bulk CoO (Fm-3m), etch reaction CoO(s) + 2 H(Me2amd)(g) → Co(Me2amd)2(g) + H2O(g) (Me2amd = N,N'-dimethylacetamidinate) by rev-vdW-DF2//r2SCAN+rVV10 (remark: only r2SCAN+rVV10 has a lab check's verdict; another spin state is close in energy) → overall reaction energy, normalized per atom removed 0.53 eV
Ni impurity at the hcp-Ru Σ13(31-40)[0001] STGB, 1 solute atom per 0.83 nm² by DFT (r2SCAN) (remark: this method missed its lab check) → impurity segregation energy from substitutional solution in bulk ruthenium, energetically most favourable site (negative if bound) -0.63 eV
initially bare TiN(100), with N replaced by 2 O at 5.6 per nm², recoil ejection of TiO from the surface, kick along the outward normal to the group TiO as a whole with ligands that it shared with its neighbours, which has 1 Ti-N, 3 Ti-O and 1 O-Ti bonds to the surface and whose Ti is outermost, 0.71 nm² cell at 0 K, one trajectory after a recoil of 13.4 eV by r2SCAN molecular dynamics → normal component of the TiO kinetic energy after 8.54 fs 11.32 eV, normal component of the TiO kinetic energy after 18.08 fs 8.79 eV, normal component of the TiO kinetic energy after 28.88 fs 6.69 eV, normal component of the TiO kinetic energy after 39.78 fs 5.10 eV, normal component of the TiO kinetic energy after 53.32 fs 3.60 eV, normal component of the TiO kinetic energy after 69.94 fs 2.32 eV
a CuInP2S6-type monolayer of CuAlP2S6, in a form with no polar shift, on its own relaxed lattice by r2SCAN+rVV10 (remark: not checked against measurements) → relative energy (polar phase taken as zero) 141.84 meV per 10-atom cell
cubic Sc2O3 (Ia-3), interstitial C by DD-RSH-CAM (remark: this charge state isn't settled) → minimum C–O interatomic distance in charge state -1 1.33 Å, minimum C–O interatomic distance in charge state -2 1.41 Å
indium gallium zinc oxide (R3m, #160), point defect Cr<sub>Ga</sub> by DD-RSH-CAM (remark: this method missed its lab check) → highest stable charge state 2 e
HZO (Pc, #7), point defect N<sub>O</sub>, on the O sublattice with 2 Hf and 2 Zr neighbours, average bond length 2.19 Å, total magnetization 0 μB for q = +5 and 1 μB for q = +4, in a metastable structure at q = +5 by HISS (remark: it has rearranged away from the named sites; one charge is never the lowest (negative U); an unsure charge correction; a lower structure may be missing; the host also self-traps holes; such barriers missed their lab check, and real ones can be far lower) → classical h⁺ capture barrier (CCD curve crossing, q<sub>initial</sub> = +4) 0.13 eV, Marcus barrier for hole capture in charge state +4 0.13 eV
3C-SiC (F-43m), Fe on Si's site, 3C polytype, charge +2, spin 1, about Td symmetry, nucleus: C with 4 Si at 1.88 to 1.90 Å, 4.74 Å from the atom with the most spin, mean of 12 alike by r2SCAN on HSE06 geometries (remark: may be spin-contaminated) → net unpaired spin inside the atomic Voronoi polyhedron -0.010 electrons
NbI5 adsorbed on Si-terminated NbSi2(10-12) precovered with 5.2 I per nm², 1.53 nm² cell by r2SCAN+rVV10//rev-vdW-DF2 (remark: the same calculation in rev-vdW-DF2 missed its lab check on clean surfaces; it may split as it lands; an adsorbed state may be short-lived; it binds differently on the clean surface) → change in adsorption energy relative to the clean surface (positive = weaker binding) 2.37 eV
quartz (silica) (P3<sub>2</sub>21, #154), Hf<sub>Si</sub>-C<sub>Si</sub> complex, charge +1, spin 1/2, about C1 symmetry, nucleus: O with 1 Si at 1.68 Å, with the most spin by DD-PBE0 on HSE06 geometries → ¹⁷O A<sub>iso</sub> -53.7 MHz, anisotropic ¹⁷O hyperfine coupling constant b (A∥ = a + 2b) -137 MHz, ¹⁷O C<sub>Q</sub> -15.8 MHz, net unpaired spin inside the atomic Voronoi polyhedron 0.938 electrons
amorphous In-Zn oxide (In:Zn = 1:5), O atom (neighbours Zn at 1.92 Å (which has 4 O), Zn at 2.01 Å (4 O), Zn at 2.07 Å (4 O), Zn at 2.12 Å (5 O)), defect-free, quenched sample 6 by HSE06 ΔSCF on r2SCAN geometries (remark: not checked against measurements; a learned potential made the glass) → O 1s core-level binding energy shift relative to the O average in the defect-free film -0.07 eV
gaseous Ru(vtms)(CO)4, name: tetracarbonyl(vinyltrimethylsilane)ruthenium by B2GP-PLYP-D3(BJ)//ωB97X-D3(BJ) (remark: not checked against measurements) → IP_vert 8.31 eV, IE_ad 7.52 eV, adiabatic electron affinity 0.78 eV, vertical detachment energy of the anion 1.91 eV
trinickel silicide (Pm-3m, #221), L1_2 phase, under uniaxial tensile stress along [111] by DFT (r2SCAN) → E<sub>strain</sub> at tensile strain ε = 1% 1.3 meV atom⁻¹, E<sub>strain</sub> at tensile strain ε = 2.5% 7.3 meV atom⁻¹, E<sub>strain</sub> at tensile strain ε = 5% 27.1 meV atom⁻¹, E<sub>strain</sub> at tensile strain ε = 7.5% 57.0 meV atom⁻¹
HfSiO4 (I41/amd), Ge on Hf's site, charge +1, spin 1/2, about C1 symmetry, nucleus: Ge with 6 O at 1.89 to 2.01 Å, part of the defect, 2.91 Å from the atom with the most spin by DD-PBE0 on HSE06 geometries (remark: the isotropic part lacks core polarization) → isotropic hyperfine coupling A<sub>iso</sub> of the ⁷³Ge nucleus -0.56 MHz, ⁷³Ge anisotropic hf coupling A<sub>aniso</sub> (A∥ = A<sub>iso</sub> + 2A_aniso) 0.04 MHz
Cl transfer to the surface (SiHCl<sub>3</sub>* → SiHCl<sub>2</sub>* + Cl*) on the Si-terminated C54-TiSi<sub>2</sub>(111) slab with a preadsorbed Si adlayer of 8.8 atoms nm⁻², A = 1.36 nm² by harmonic transition-state theory on RPBE//rev-vdW-DF2 → log10 of the reverse rate coefficient in s⁻¹ per surface site at 300 °C, for unit coverages of the reacting species -0.9, base-10 logarithm of the reactive sticking coefficient at 300 °C -16.1
(0001) face of beta-Si<sub>3</sub>N<sub>4</sub> carrying 6.0 NH<sub>2</sub> sites and 6.0 NH sites per nm², band of the rock of CH2 bonded to C and Si (mixed with the rock of CH3 bonded to C; one mode per cell) at the reacting site after the step N-H* + Si(nPr)Cl3 → N-Si(nPr)Cl2* + HCl, simulation cell of 1.5 nm² by r2SCAN+rVV10 (remark: not checked against measurements; the product may have lower forms) → IR band intensity per simulation cell (electric field along the surface normal) 0.1 km/mol